compound	case	theory	remark	result
V_O+F near the SiO2/relaxed Si0.5Ge0.5(001) interface	0.0 Å from interface 1 on the amorphous SiO2 side	HISS	one site in one model; a metastable level in HSE06; its depth differs with its charge; the same calculation in HSE06 missed its lab check	trap energy E_T − E_V for the +1/0 transition, with respect to the Si0.5Ge0.5 valence band 0.70 eV; trap energy E_T − E_V for the 0/-1 transition, with respect to the Si0.5Ge0.5 valence band 0.79 eV
Ge vacancy with added 3 H near the interface of pseudomorphic Si0.5Ge0.5 on Si(001)	Si0.5Ge0.5 side of interface 1, d = 3.5 Å	HISS	one site in one model; the same calculation in HSE06 missed its lab check	trap energy E_T − E_V for the 0/-1 transition, with respect to the Si0.5Ge0.5 valence band 0.55 eV